Simulation summary

With r²SCAN+rVV10, we obtain for the reaction SH* → S* + H* (decomposition of an adsorbed fragment; the group's H moves to a surface Sb atom that is three or more bonds from its site, and its S atom bonds to a surface Sb atom that is bonded to its site) at two bonded surface atoms (Ga-SH and Sb-H) on otherwise clean (110)-oriented GaSb surface (lateral cell area of 1.58 nm²) a product-state bond length of the newly formed H–Sb bond of 1.70 angstrom and a product-state bond length of the newly formed S–Sb bond of 2.47 angstrom.